* rhombohedral LaOF (space group R-3m): GW (G₀W₀@r2SCAN) calculated smallest direct band-gap energy E_g,dir 6.56 eV, calculated SOC-corrected band gap 6.56 eV, calculated spin-orbit-corrected direct band-gap energy 6.56 eV
* orthorhombic BaCl2(001) on a cubic InSb(111)A substrate: r2SCAN+rVV10 with HSE06 band edges (remark: this method missed its lab check) conduction band offset of BaCl2 with respect to InSb 2.66 eV
* Cd3HgS4 (space group Pmn2_1, no. 31): r2SCAN with spin–orbit coupling 600 K intrinsic carrier concentration 3e+14 cm^-3
* ZnAuYLa (space group P4mm, no. 99), 197Au Mössbauer parameters: r²SCAN quadrupole splitting ΔE_Q of Au -1.10 mm/s, V_zz(Au) -10.3 ×10²¹ V/m², asymmetry parameter of the electric field gradient at Au 0.00
* Cu(111) on LaInO3(010) (orthorhombic perovskite structure): r2SCAN+rVV10 with HSE06 band edges Schottky barrier Φ_n 1.90 eV
* Pt3Sn(111) on a berlinite-structured AlPO4(10−12) substrate: r2SCAN+rVV10 with HSE06 band edges Schottky barrier Φ_n 3.84 eV
* 1L-BiBrTe/1L-WSe2: r2SCAN+rVV10 with HSE06 band edges (remark: this method failed a lab check: barrier for holes) valence band offset of WSe2 with respect to BiBrTe 0.590 eV
* Al2Mg2Se5 (space group P-3m1, no. 164), Mn_Mg, at the allowed chemical potentials that minimize its formation energy: r2SCAN+rVV10 with HSE06 band edges midgap formation energy 0.11 eV
* Cr0.062Sr0.938O (space group Fm-3m, no. 225), chemically disordered alloy: r²SCAN net spin magnetization 0.00 μB/atom
* LaIr2Al9 (space group I41/amd): r²SCAN Ir quadrupolar coupling magnitude 233 MHz, highest pure quadrupole resonance frequency of iridium 126 MHz
* BiSr4O6 (space group R-3c, no. 167): r²SCAN minimum bismuth–oxygen bond distance d_min 2.25 Å, minimum strontium–oxygen bond distance d_min 2.52 Å
* C14 Co2Mg, V_Mg^0, Mg-rich chemical potentials: r²SCAN (remark: ends as Co on Mg's site beside a vacancy of Co) ΔE_f 1.93 eV
* Ir2La2Ge (space group C2/c, no. 15), 193Ir Mössbauer parameters: r²SCAN quadrupole splitting ΔE_Q of Ir 6.46 mm/s, V_zz(Ir) 38.6 ×10²¹ V/m², asymmetry parameter of the electric field gradient at Ir 0.73
* GaInCu2Se4 (space group I-4, no. 82): GW (G₀W₀@r2SCAN) calculated smallest direct band-gap energy E_g,dir 0.92 eV, calculated SOC-corrected band gap 0.89 eV, calculated spin-orbit-corrected direct band-gap energy 0.89 eV
* rhombohedral LaAlO3 (space group R-3c), F on O's site next to Mg on Al's site: HSE (remark: a level of F_O–Mg_Al may be missing) binding energy for E_F at the VBM (> 0 is attractive) 0.08 eV, binding energy for E_F at midgap (> 0 is attractive) 0.41 eV, binding energy for E_F at the CBM (> 0 is attractive) 0.41 eV
* Ca2CrNi3P4 (space group P-4m2): r2SCAN with spin–orbit coupling magnetocrystalline anisotropy constant 0.42 MJ/m³, magneto-crystalline anisotropy energy E_MCA 0.39 meV per magnetic atom, magnetocrystalline anisotropy field μ₀H_A 5.0 T, dimensionless magnetic hardness (κ) 3.45, upper limit of the energy product 9 kJ/m³
* Ga4CdAs4Se (space group R3m, no. 160): r2SCAN with spin–orbit coupling (remark: The undoped crystal's own electrons and holes change the coefficient by 10 μV/K or more up to 10¹⁸ per cm³ at 900 K, and the second set's often at heavier doping and lower temperature too. Those values hang on the gap, and on giving electrons and holes the same relaxation time. r2SCAN usually makes a gap too narrow. HSE06 gives these bands a gap of 1.04 eV) undoped electrical conductivity over relaxation time along the a axis at 300 K 3.5e-06 ×10¹⁸ per Ω m s, intrinsic c-axis conductivity normalised by the relaxation time τ at 300 K 2.5e-06 ×10¹⁸ per Ω m s
* film of tetragonal MnIr(112) on orthorhombic Pd3S(001): r2SCAN+rVV10 (remark: the work of separation missed its lab check) Φ(MnIr) − Φ(Pd3S) -0.86 eV
* CuNbO3 (space group C2/m), C on O's site, site 4i at 0.13 0 0.44, in the growth that favours it most: r2SCAN with HSE06 band edges midgap formation energy 6.53 eV
* IrV8Ta3 (space group R3m, no. 160): r²SCAN V_zz(Ir) -0.24 ×10²¹ V/m², asymmetry parameter of the electric field gradient at Ir 0.00, Ir quadrupolar coupling magnitude 4.69 MHz, highest pure quadrupole resonance frequency of iridium 2.35 MHz
* Ba3SiO5 (tribarium silicate) (space group I4/mcm, no. 140), vanadium at the Si position: r2SCAN with HSE06 band edges zero-phonon line energy E_ZPL for capture of a hole by the defect with charge 0 2.95 eV, reorganisation energy λ for hole capture by a centre of charge 0 1.18 eV, mean phonon energy ħω for hole capture at q = 0 77 meV, lower-bound Huang-Rhys factor for capture of a hole by the defect with charge 0 15.4, classical hole capture barrier from the configuration coordinate diagram (initial charge 0) 0.67 eV, PL band maximum ħω_max for radiative capture of a VBM hole in charge state 0 1.77 eV
* AuIr4Ta5 (space group P4/mmm, no. 123): r²SCAN V_zz(Au) -22.8 ×10²¹ V/m², asymmetry parameter of the electric field gradient at Au 0.00, Au quadrupolar coupling magnitude 301 MHz, highest pure quadrupole resonance frequency of gold 151 MHz
* P-3m1 Pr2O2Se(0001) on P4/nmm PbBrF(001): r2SCAN+rVV10 with HSE06 band edges (remark: 4f levels left out) conduction band offset of Pr2O2Se with respect to PbBrF 2.55 eV
* Ru3Sc3Ge2B (space group P-62m, no. 189): r²SCAN lowest plasmon energy 15.43 eV, hyperbolic bandwidth 0.06 eV